Computed values

When a Mg-for-Y substitution (Mg_Y) in rhombohedral yttrium oxyfluoride is calculated with HSE06 hybrid DFT, the minimum Mg–F interatomic distance in charge state +2 is 1.98 Å, the Mg dopant offset from the lattice site at q = +2 is 0.60 Å, the minimum Mg–O interatomic distance in charge state +1 is 2.01 Å and the Mg dopant offset from the lattice site at q = +1 is 0.48 Å.
We ran HSE06 hybrid DFT on a Mg interstitial (Mg_i) in rhombohedral aluminium fluoride (remark: the guest may have taken a host atom's site) and found that its minimum Mg–F interatomic distance in charge state 0 is 1.87 Å.